DFT results

formula & space group & case & functional & remark & result \\
\hline
AgCu3 & P4/nmm, no. 129 & (100) surface, slab thickness = 6.8 Å & SG4 & doubtful: it includes the strain energy of another functional's geometry & surface formation energy 1.62 J m⁻² \\
Zn4S3Te & Amm2, no. 38 & P_{Te}, 1 of 4 replaced & r²SCAN & - & energy of substitution 0.74 eV \\
Zr5FeSb3 & P63/mcm, no. 193 & Sn_{Sb}, 1 of 12 replaced & r²SCAN & doubtful & energy of substitution 0.40 eV \\
In8SeS7 & R3m, no. 160 & - & HSE06+D3 & - & enthalpy of mixing ΔH_mix from the R-3m end members InS and InSe 1.387 meV/atom \\